| Formula | Space group | System | Theory | Remark | Result |
|---|---|---|---|---|---|
| ferroelectric orthorhombic hafnium(IV) oxide | - | Ta-for-Hf substitution adjacent to a H interstitial (Ta_Hf–H_i), charge -1, spin 1/2, about C1 symmetry, nucleus: Hf with 7 O at 2.06 to 2.25 Å, 3.67 Å from the atom with the most spin | HSE06 hybrid DFT | hardly checked against measurements for such a metal; the electron may be partly the host's own; the isotropic part lacks core polarization | isotropic hyperfine coupling constant of ¹⁷⁷Hf 5.38 MHz; axial part (A∥ − A_iso)/2 of the ¹⁷⁷Hf hyperfine tensor 0.38 MHz |
| MoC (molybdenum monocarbide) | P-6m2 | Ta-for-Mo substitution (Ta_Mo) | PBEsol on r2SCAN geometries | not checked against measurements | defect formation energy of dissolved Ta, chemical potentials fixed by bulk Ta and bulk Mo -0.13 eV |
| amorphous InGaZnO4 with 6.9 OH per nm² | - | those unreacted O-H bonds that were held in place (5 per cell) around the step O-H* + SiH3(NiPr2) → O-SiH3* + HNiPr2, 1.2 nm² cell | finite-field PBEsol | not checked against measurements; one small patch, and a learned potential made the glass; the product may have lower forms; each bond is taken as a local mode | summed IR stretch intensity (after the step, E ⊥ surface) 61 km/mol |
| baddeleyite (zirconium(IV) oxide) | - | Sr-for-Zr substitution adjacent to an O-site vacancy (Sr_Zr–V_O), charge -2, on the O site with 3 Zr at 2.05 to 2.16 Å, atom: Zr with 6 O at 2.09 to 2.38 Å, 2.0 Å from the defect | HSE06 ΔSCF on r2SCAN geometries | such values missed their lab check, which had only other elements | binding-energy shift of the Zr 3d photoemission peak from its position in the defect-free material -1.63 eV |